crystal	symmetry	case	theory	remark	substitutional energy [eV]
stannite Cu₂HgSnSe₄	I-42m, #121	Ru_Sn, substitution level 1/5	r2SCAN+rVV10	-	1.50
1T-NbS₂	-	vanadium on the Nb site, substitution level 1/9	r2SCAN meta-GGA	doubtful: it includes the strain energy of another functional's geometry	0.13
Cu₂HgSiS₄	Pmn2₁, #31	Sn_Si, substitution level 1/4	DFT (PBEsol)	-	1.07
ordered Cd₀.₂₅Zn₀.₇₅O	Pmn2₁, #31	Cu_Cd, substitution level 1/4	r2SCAN meta-GGA	-	1.75
ordered PbSn₂S₁.₅Se₁.₅	P2/m, #10	Sb_Sn (site 1 of 2), substitution level 1/8	DFT (PBEsol)	-	1.00
MgLa₂Ir₄Si₃	C222, #21	Au_Ir (site 2 of 3), substitution level 1/12	HSE06 hybrid DFT	doubtful: it includes the strain energy of another functional's geometry	2.00
β′-LiNiPO₄	-	Sb_P, substitution level 1/6	r2SCAN meta-GGA	doubtful: two programs disagree under PBEsol	5.49
AgCu₂Ga₂	P4/mbm, #127	Pt_Cu, substitution level 1/12	BEEF-vdW	doubtful: it includes the strain energy of another functional's geometry	-1.14